Calculated properties

An O atom (bonded to 4 In; 3.16 Å from the defect) at an O vacancy holding one H (charge +1; as H on metal; the missing O was bonded to 4 In; nearest metals In at 1.9 Å, In at 2.2 Å, In at 2.2 Å, In at 2.7 Å and In at 3.4 Å) in In$_{2}$O$_{3}$ in the amorphous state was studied in HSE06 on r2SCAN geometries (remark: such values missed their lab check; a learned potential made the glass), where its quadrupole coupling C_Q of ¹⁷O equals 2.42 MHz.

Within RPBE//rev-vdW-DF2, the reaction WOCl4* + Si* → WOCl3* + SiCl* on Si-terminated tetragonal WSi2(112) precovered with 12.1 O per nm² (1.24 nm² cell) (remark: the surface itself rearranges; it may split as it lands; the layer rearranges into a higher form than its reference, and a lower one may exist; the barrier may be far too high, as the path may not begin at the reactant's lowest pose; may include a further rebuilding of the surface; a lower path may have been missed) is found to have an activation barrier from the separately adsorbed reactants of 5.51 eV.

A Cl atom (bonded to Al of the surface; one of 2 alike) of reacted SiCl2 (split into Si (on O) and 2 × Cl (on Al)) on clean α-Al$_{2}$O$_{3}$(0001) (adsorbate coverage of 0.73 per nm²) was studied in r2SCAN ΔSCF on r2SCAN+rVV10 geometries (remark: not checked against measurements; other products may be lower), where its core-level Cl 2p3/2 binding-energy shift (relative to Cl bonded to Si in gaseous SiCl2) equals -3.20 eV, its initial-state part of the Cl 2p3/2 shift (relative to Cl bonded to Si in gaseous SiCl2) equals -2.56 eV and its final-state (screening) part of the Cl 2p3/2 shift (relative to Cl bonded to Si in gaseous SiCl2) equals -0.64 eV.

Within optB88-vdW//rev-vdW-DF2, HCOOH* dissociation to CHOH* and O* on the Ru(0001) surface at a Cp precoverage of 1.3 nm⁻² (cell cross-section 1.59 nm^2) (remark: the same calculation in rev-vdW-DF2 missed its lab check on clean surfaces' barriers; the clean surface's cell may differ in width) is found to have an energy of the transition state less that on the clean surface, both relative to the gas of 0.19 eV.

MgZnO2 (Pmc21) with Ga on 6.25% of the Zn sites (1.3×10²¹ cm⁻³) (ordered alloy, periodic array of neutral dopants, at the undoped r2SCAN lattice, no spin-orbit coupling) was studied in HSE06 on r2SCAN geometries (remark: not checked against measurements), where its number of free electrons per dopant equals 1 and its calculated band gap of the undoped host equals 3.844 eV.

An In atom (bonded to 6 O at 2.12 to 2.27 Å) in amorphous oxide of In and Zn in the atomic ratio 1:1 (undefected host, quenched structure no. 6) was studied in LAK on r2SCAN geometries (remark: such values missed their lab check, which had only other elements; a learned potential made the glass), where its quadrupole coupling C_Q of ¹¹⁵In equals 97 MHz.

Within DFT-HSE06, silver substituting for silicon in β-trisilicon tetranitride [P6$_{3}$/m] (charge +1, spin 2, about Cs symmetry, nucleus: Ag with 4 N at 2.02 to 2.05 Å, part of the defect, 2.03 Å from the atom with the most spin) (remark: transition-metal guests' couplings missed their lab check; the ground state is unsure; the orbital term is left out, and may be large) is found to have an axial ¹⁰⁷Ag hyperfine coupling b (A∥ = a + 2b) of -1.71 MHz.

perovskite BaZrO3 with 1 Al for Zr and 1 interstitial H in 8 formula units (lowest arrangement found, stress-free, space group P1, pseudocubic axes a ≤ b ≤ c, single domain at 0 K and fixed strain) was studied in DFT (LDA) (remark: the same calculation in r2SCAN+rVV10 missed its lab check; a very soft mode makes the permittivity uncertain along one axis; functionals disagree on whether it's polar; the cell is polar, so this may be a frozen ferroelectric's response), where its lowest principal static permittivity equals 39.8, its middle principal static permittivity equals 41.0 and its highest principal static permittivity equals 48.2.

Within DFT-HSE06, an In vacancy near the interface of HfO2 on In-terminated InAs(001) (6.7 Å into the InAs from interface 2, the lower cation-terminated (001) face of InAs against HfO2, at a site bonded to 4 As) (remark: one site in one model; one charge is only metastable; this method missed its lab check) is found to have a vertical level above valence band of InAs (charge -2 to -3) of 1.03 eV, a relaxation energy after the vertical transition (charge -2 to -3) of 0.45 eV, a vertical level above valence band of InAs (charge -3 to -2) of 0.35 eV, a relaxation energy after the vertical transition (charge -3 to -2) of 0.23 eV and a mass-weighted displacement ΔQ between the charge states (-2/-3) of 5.5 amu^½ Å.

Within optB88-vdW//rev-vdW-DF2, the reaction HCOOH* → CHOH* + O* on Ir(211) precovered with 12.8 F per nm² (1.09 nm² cell) (remark: not checked against measurements; the layer rearranges into a higher form than its reference, and a lower one may exist) is found to have a reaction energy (each species adsorbed separately) of 0.61 eV.

The complex formed by beryllium substituting for gallium and indium substituting for gallium in β-gallium sesquioxide (charge +1, spin 1, on the Ga site with 4 O at a mean 1.84 Å and the Ga site with 6 O at a mean 2.00 Å, about C1 symmetry, nucleus: Ga with 6 O at 1.91 to 2.16 Å, 2.16 Å from the atom with the most spin) was studied in r2SCAN on HSE06 geometries, where its quadrupole coupling eQVzz/h of ⁶⁹Ga equals 20.0 MHz and its net spin on the atom (in its Voronoi cell) equals -0.007 electrons.

O-deficient site (V_O) with added H close to the a-ZrO$_{2}$/a-Al$_{2}$O$_{3}$ interface (a-ZrO$_{2}$ side of interface 1, d = 1.8 Å) was studied in DFT-r2SCAN (remark: one site in one model; not checked against measurements), where its binding energy (positive if bound) relative to a free H atom (charge +1 before and after) equals 3.34 eV and its binding energy (positive if bound) relative to a free H atom (Fermi level at the CBM of amorphous ZrO2) equals 3.13 eV.

the reactant complex of the gas-phase protolysis Rh(NH2)Cl2 + NH3 → Rh(NH2)2Cl + HCl (triplet) was studied in ωB97X-D3(BJ), where its H-Cl distance (bond that the reaction forms) equals 2.84 Å and its H-Cl Mayer bond order (bond that the reaction forms) equals 0.00.

a Ge dangling bond backed by two O and one Ge near the GeO$_{2}$/Ge(001) interface (model 2) (1.1 Å into the amorphous GeO2 from interface 1, total charge 0, reaction: Ge-H + H′2 → Ge-H′ + HH′) was studied in DFT-r2SCAN (remark: one path at one site in one model; not checked against measurements), where its energy of the initial state relative to the neutral passivated site alone and H2 in the gas equals 0.05 eV, its energy of the transition state relative to the neutral passivated site alone and H2 in the gas equals 2.78 eV and its energy of the final state relative to the neutral passivated site alone and H2 in the gas equals 0.53 eV.

Within HSE06 on r2SCAN geometries, a Ga atom (bonded to 4 O; 2.33 Å from the defect) at an O vacancy holding two H (charge +2; as one H on metal and a hydroxyl; the missing O was bonded to 1 In and 2 Ga; nearest metals Ga at 1.9 Å, In at 1.9 Å, Ga at 3.1 Å, Ga at 3.2 Å and Ga at 3.6 Å) in amorphous oxide with a metal composition of In:Ga:Zn = 2:3:1 (remark: such values missed their lab check; a learned potential made the glass; includes a lasting rearrangement of the glass) is found to have a quadrupole coupling C_Q of ⁷¹Ga of 18.8 MHz.

Within optB88-vdW//rev-vdW-DF2, the dissociation of adsorbed O$_{3}$ into adsorbed O$_{2}$ and O on Cl-precovered Rh(211) (5.6 Cl atoms per nm²) (cell cross-section 1.07 nm^2) (remark: the same calculation in rev-vdW-DF2 missed its lab check on clean surfaces' barriers; no saddle, as the path falls straight to the products; a reactant or product has no intact minimum) is found to have an energy of the proposed path's top relative to the gas-phase reactant of -2.57 eV.

Within binary-encounter-Bethe (BEB) theory on G0W0 levels//ωB97X-D3(BJ), gaseous Ti(OtBu)4 (name: tetrakis(tert-butoxo)titanium) (remark: not checked against measurements) is found to have an electron-impact ionization rate coefficient (Maxwellian electrons, kT = 2 eV) of 1.1e-15 m³/s, an electron-impact ionization rate coefficient (Maxwellian electrons, kT = 3 eV) of 9.8e-15 m³/s, an electron-impact ionization rate coefficient (Maxwellian electrons, kT = 5 eV) of 6.9e-14 m³/s and an electron-impact ionization rate coefficient (Maxwellian electrons, kT = 10 eV) of 3.8e-13 m³/s.

Within r2SCAN+rVV10, the reaction O-H* + Mn(EtCp)2 → O-Mn(EtCp)* + EtCpH (first ligand exchange) on hydroxylated monoclinic HfO$_{2}$($\bar{1}$11) with 2.3 terminal and 2.3 bridging OH/nm² (periodic surface cell, 1.31 nm²) (remark: not checked against measurements; a bond of the adsorbed molecule has already changed; the gas's spin state is unsure) is found to have an adsorption energy before reaction (negative if bound) of -1.70 eV.

Within binary-encounter-Bethe (BEB) theory on G0W0 levels//ωB97X-D3(BJ), gaseous Te(SiMe3)F (name: fluoro(trimethylsilyl)tellurium) (remark: not checked against measurements) is found to have an electron energy at the peak of the ionization cross section of 68 eV.

SiCl$_{4}$(ads) → SiCl$_{3}$(ads) + Cl(ads) on Me-amd-precovered (1.9 nm⁻²) Ni/Si-terminated NiSi(111) (1.54 nm² cell, Me-amd: N,N'-dimethylacetamidinate) was studied in r2SCAN+rVV10//rev-vdW-DF2 (remark: the same calculation in rev-vdW-DF2 missed its lab check on clean surfaces' barriers; the search may have missed a lower arrangement of the layer; the saddle is mainly another motion than the bond's breaking; the clean surface's cell may differ in width), where its energy of the transition state less that on the clean surface, both relative to the gas equals 0.04 eV.

Within DFT-r2SCAN, an O atom (bonded to 2 Ga and 2 Zn; 2.94 Å from the defect) at an O vacancy holding one H (charge +1; as H on metal; the missing O was bonded to 1 Ga and 2 Zn; nearest metals Zn at 1.7 Å, Zn at 2.0 Å, Ga at 2.9 Å, Ga at 3.0 Å and Ga at 3.4 Å) in amorphous oxide of Ga and Zn in the atomic ratio 1:1 (remark: such values missed their lab check; a learned potential made the glass) is found to have a quadrupole coupling C_Q of ¹⁷O of 3.32 MHz and a field-gradient asymmetry η of 0.42.

Within PBEsol on HSE06 geometries, the complex formed by a gold substitutional and chromium in an interstitial position in diamond cubic elemental silicon [Fd$\bar{3}$m] (charge +1, spin 1, about C3v symmetry, nucleus: Au with 4 Si at 2.36 to 2.49 Å and 1 Cr at 2.59 Å, part of the defect, 2.59 Å from the atom with the most spin) (remark: transition-metal guests' couplings missed their lab check; may be spin-contaminated; rough, as it's sensitive to the k-mesh; the orbital term is left out, and may be large) is found to have an isotropic ¹⁹⁷Au hyperfine coupling a of -10.8 MHz and an axial ¹⁹⁷Au hyperfine coupling b (A∥ = a + 2b) of -0.35 MHz.

Within r2SCAN+rVV10, one H guest atom on free-standing monolayer 1H-WS$_{2}$ with a top-and-bottom pair of V_S (closest possible) (remark: r2SCAN+rVV10 missed the one such barrier measured; only between two bound sites, not for getting free; leaving the opening costs more) is found to have a barrier to pass through the sheet from where it lands of 0.58 eV.

Within RPBE-D3//r2SCAN+rVV10, CF on clean anatase TiO$_{2}$(101) (molecularly adsorbed at 0.86 per nm²) (remark: not checked against measurements; a self-trapped state could be lower; the gap nearly closes, so it's sensitive to the cell and method; at best metastable, as a reacted form is lower in r2SCAN+rVV10; a bond of the surface opens) is found to have an adsorption energy (negative if bound) of -2.85 eV.